First-principles data

| Compound | Case | Functional | Remark | per-cell infrared absorption intensity for light polarized normal to the surface [km/mol] |
|---|---|---|---|---|
| amorphous SiO<sub>2</sub> surface with 4.1 OH groups per nm² | band of the O-H stretch of weakly hydrogen-bonded OH bonded to Si (one mode per cell) at the reacting site after the step O-H* + SiH2I2 → O-SiH2I* + HI, 1.5 nm² cell | DFT-PBEsol | not checked against measurements; one small patch, and a learned potential made the glass; the product may have lower forms | 29 |
| clean Si(111)-2×2 with adatoms | band of the bend of SiH bonded to three Si (2 modes per cell) at the reacting site after the step GeH4(g) → GeH3* + H* (at an adatom and the nearest rest atom (bare Si and bare Si)), 1.5 nm² cell | DFT-PBEsol | not checked against measurements; the product may have lower forms | 0.0 |